Simulation summary

When VNi9Si2 (P4/mmm) is calculated with r2SCAN, the n(V 3d) per atom summed over filled states is 3.9, the centre of gravity of the occupied V 3d states with respect to the Fermi energy is -3.11 eV, the n(Ni 3d) per atom summed over filled states is 8.9, the centre of gravity of the occupied Ni 3d states with respect to the Fermi energy is -2.47 eV, the n(Si 3p) per atom summed over filled states is 3.1 and the centre of gravity of the occupied Si 3p states with respect to the Fermi energy is -5.31 eV.
We ran r²SCAN+rVV10 on Ba6P2N (P21/c) and found that its bulk modulus B0 is 26 GPa.
We ran r²SCAN+rVV10 on Sr11Cd6Sb12 (C2/m) and found that its effective mass of electrons is 0.50 m_0.
When Ca2Ir4ZnGe3 (P-4m2) is calculated with r2SCAN (remark: metallic, and in good metals electrons carry most of the heat), the ratio of bulk to shear moduli (K/G) is 3.12, the longitudinal sound velocity is 4.47 km/s, the transverse speed of sound is 2.12 km/s, the mean sound velocity vm is 2.38 km/s, the characteristic Debye temperature Θ is 271 K and the minimum lattice thermal conductivity is 0.71 W/mK.
We ran r²SCAN+rVV10 on K5LiAs2 (P6_3/mmc) (remark: elastically unstable) and found that its elastic constant C11 is 31.7 GPa, its elastic constant C12 is 15.0 GPa, its elastic constant C13 is 3.2 GPa, its elastic constant C33 is 41.9 GPa and its elastic constant C44 is -0.8 GPa.
When LaAmCl6 (P-6) is calculated with HSE06, the computed min. direct gap is 2.89 eV.
We ran r²SCAN+U on Cr2VO6 (Pbcn) and found that its Js is 0.68 T and its spin polarisation at the Fermi level is 100 %.
When LaTiNbO6 (C2) is calculated with r2SCAN, the Nb NQCC (absolute value) is 36.6 MHz and the highest ν_NQR(Nb) is 5.82 MHz.